An F atom (bonded to 2 Hf of the surface) of reacted XeF2 (split into Xe (with no bond to the surface) and 2 × F (on Hf)) on (001)-oriented monoclinic HfO2 after surface hydroxylation (7.6 × 10¹⁴ OH/cm² in bridging sites) (surface coverage 0.95 nm⁻²) was studied in r2SCAN+rVV10 (remark: other products may be lower), where its shortest bond length F-Hf (to the surface) equals 1.99 Å, its longest bond length F-Hf (to the surface) equals 2.16 Å and its height above the adsorbate-free surface's top heavy atom equals -0.2 Å.